Computed values

Within r2SCAN, In$_{5}$AlN$_{6}$ (indium aluminum nitride) in Cmmm, No. 65 is found to have a formation enthalpy of -0.07 eV atom⁻¹.
Within LDA, Hg3Zn5S5Se3 in P3m1 (remark: doubtful: it includes the strain energy of another functional's geometry) is found to have a formation enthalpy of -0.53 eV atom⁻¹.